Calculated properties

Task: estimate the a fit to the RPA's screening (on r2SCAN's bands) result for AlGa2N3 in Cmc2_1, No. 36.
Answer: inverse range of the screening 1.42 Å⁻¹

Task: estimate the a fit to the RPA's screening (on r2SCAN's bands) result for sodalite-type Al6Cd4O12Te.
Answer: inverse range of the screening 1.27 Å⁻¹

Task: estimate the a fit to the RPA's screening (on r2SCAN's bands) result for zinc-blende MgTe.
Answer: inverse range of the screening 1.08 Å⁻¹

Q: What does a fit to the RPA's screening (on r2SCAN's bands) give for defect chalcopyrite ZnGa2S4 in I-4?
A: The inverse range of the screening is 1.27 Å⁻¹.

Q: What does a fit to the RPA's screening (on r2SCAN's bands) give for Pb2B2O5 in P1, No. 1?
A: The inverse range of the screening is 1.32 Å⁻¹.

Q: What does a fit to the RPA's screening (on r2SCAN's bands) give for Y4Ra3O9 in R32, No. 155?
A: The inverse range of the screening is 1.38 Å⁻¹.

Task: estimate the a fit to the RPA's screening (on r2SCAN's bands) result for Zn2HgSe3 in Cc, No. 9.
Answer: inverse range of the screening 1.19 Å⁻¹

Q: What does a fit to the RPA's screening (on r2SCAN's bands) give for cubic antiperovskite Li3OBr?
A: The inverse range of the screening is 1.26 Å⁻¹.